First-principles data

With r2SCAN meta-GGA, we obtain for H substituting for O in tetragonal zircon BiVO4 (I41/amd) (1 in 24) (remark: doubtful) a calculated widest gap in the density of states around E$_{F}$ of 1.879 eV.
With PET-OMat-S (machine-learned potential), we obtain for Au$_{3}$Y$_{2}$Ca (P4/mmm) a ΔH$_{f}$ of -0.86 eV atom⁻¹.
Calculations on a platinum-for-gold substitution (5-fold site) in Au$_{3}$PdLa$_{2}$Ge$_{4}$ (P4mm) (substituted fraction x = 1/12) with HSE06 hybrid DFT yield a density of electronic states g(E) within roughly 0.4 eV on either side of the Fermi level of 0.319 states/eV per atom.
With HSE06 hybrid DFT, we obtain for V substituting for Al in Al2O3 (Pbcn) (1 in 16) (remark: doubtful: two programs disagree under PBEsol) a maximum local spin moment of 1.614 Bohr magnetons.